Computed values

HSE06 on r2SCAN geometries predicts that an H atom (neighbours Ga at 1.62 Å (which has 3 O), In at 2.10 Å (4 O); nearest O at 2.60 and 2.69 Å) at an O vacancy holding one H (charge 0; as H on metal; the missing O was bonded to 2 In and 1 Ga; nearest metals In at 1.9 Å, Ga at 2.0 Å, In at 2.2 Å, Zn at 3.9 Å and Zn at 3.9 Å) in amorphous InGaZnO4 of low density (5.53 g/cm³) (remark: a learned potential made the glass; this form is never the stable one in HSE06) has a s contribution to the local spin moment in the PAW sphere of 0.021 electrons.